| formula | symmetry | method | remark | formation energy [eV per atom] |
|---|---|---|---|---|
| Cs2SrH4 | #139 | WC | - | -0.5 |
| Ba2MgAu | Amm2 | PBEsol | - | -0.4 |
| Pd3B | #182 | PBEsol | - | -0.3 |
| normal spinel Mg2SnO4 | - | HSE06 | doubtful: it includes the strain energy of another functional's geometry | -2.4 |
| MgScCu4 | F-43m | MS-B86bl | - | -0.3 |
| MgCd2Se2Te | #44 | LDA | doubtful: it includes the strain energy of another functional's geometry | -0.7 |
| NiS6F2 | #12 | r²SCAN+rVV10 | - | -0.6 |
| KBr2 | C2/m | HSE06 | - | -1.3 |
| Sn2ZrF8 | #12 | HSE06 | doubtful: it includes the strain energy of another functional's geometry | -3.0 |
| ZnSbSe | Pmn21 | r²SCAN+rVV10 | doubtful: it includes the strain energy of another functional's geometry | -0.2 |
| RhPtNi2Cu4 | #42 | HSE06 | - | -0.1 |
| CaInAlGe2 | #156 | RPA@r²SCAN | - | -0.3 |